Computed values

Formula & Space group & Functional & Density of states within about 0.4 eV of the Fermi level [states/eV per atom] \\
\hline
B2 IrAl & Pm$\bar{3}$m, No. 221 & HSE06 & 0.178 \\